{"compound": "TiNbCu", "space_group": "P4/nmm", "method": "HSE06", "density of states within about 0.4 eV of the Fermi level [states/eV per atom]": 0.706}
{"compound": "SnSi6Ge7", "space_group": "Cm", "system": "Bi at the Ge position (site 7 of 7), 1 in every 21 substituted", "method": "PBEsol", "remark": "doubtful", "substitution energy [eV]": 1.44}
{"compound": "Sr2PbO4-type Cd2SnO4", "system": "Si at the O position (5-fold site), 1 in every 16 substituted", "method": "PBEsol+D3", "remark": "doubtful: the moment doesn't fit the electron count, so bands are partly filled on this k-mesh", "net spin moment of the cell [μB]": 1.517, "largest spin moment on one atom [μB]": 0.501}
{"compound": "WIr7", "space_group": "Fm-3m", "system": "neutral W-on-Ir antisite defect (next to 12 Ir), simulation box of 32 atoms", "method": "r²SCAN", "density of states within about 0.4 eV of the Fermi level [states/eV per atom]": 0.714}
{"compound": "(100)-oriented Ba2IrO4 surface", "space_group": "I4/mmm", "system": "10.0 Å thin film", "method": "SCAN+rVV10", "density of states within about 0.2 eV of the Fermi level [states/eV per atom]": 0.526}
{"compound": "Pd12Ag3Cu", "space_group": "P4/mmm", "system": "neutral Pd vacancy (site 2 of 5), supercell size: 32 atoms, reference: pure elements", "method": "r²SCAN+D3(BJ)-ATM", "formation energy [eV]": 1.27}
{"compound": "Ti3Cr2Si3", "space_group": "P63/mcm", "system": "neutral H interstitial, simulation box of 32 atoms", "method": "PBEsol", "remark": "doubtful: the average over energy may be far from the value at the Fermi level itself, and can even change the other way", "density of states within about 0.4 eV of the Fermi level [states/eV per atom]": 0.799}
{"compound": "Ti2Co", "system": "(001) surface slab, slab thickness ca. 10 Å, Miller indices {100} in the underlying cubic lattice, V substitution at the outermost Ti positions", "method": "PBEsol", "remark": "doubtful", "density of states within about 0.2 eV of the Fermi level [states/eV per atom]": 1.440, "largest spin moment on one atom [μB]": 1.503}